Calculated properties

single adatom of Mo on Ta(110) with one quarter of its top-layer sites taken by Ru | r2SCAN+rVV10 (remark: a lower site may have been missed; the added element's arrangement is assumed) | dTS(ad–Ta), shortest, lowest-barrier hop: 2.40 Å | vertical distance above the clean surface's outermost atom at the saddle of the minimum-barrier hop: 1.87 Å | Bader charge at the saddle point of the lowest-barrier hop: -0.30 e | abs(μ_spin) on the adatom (Hirshfeld, easiest-hop saddle): 1.39 μB